First-principles data

## rhombohedral F6 Rh1 Sb1 (R-3)
N12 results
hole effective mass mh* harmonically averaged over directions: 4.020 m_e